First-principles data

Compound	System	Theory	Spin-up minus spin-down electron count in the atom's Voronoi cell [electrons]
baddeleyite-type hafnia	In–N complex (In_Hf–N_O), charge +3, spin 1/2, on the O site with 3 Hf at a mean 2.08 Å, about C1 symmetry, nucleus: Hf with 6 O at 2.06 to 2.16 Å and 1 N at 2.43 Å, 2.43 Å from the atom with the most spin	DD-PBE0 on HSE06 geometries	-0.004
4H-silicon carbide	Nb on the Si site (Nb_Si), 4H polytype, charge -1, spin 1, on the quasi-cubic site of Si, about C3v symmetry, nucleus: Si with 4 C at 1.85 to 1.91 Å, 3.3 Å from the atom with the most spin, mean of 3 alike	DD-PBE0 on HSE06 geometries	0.019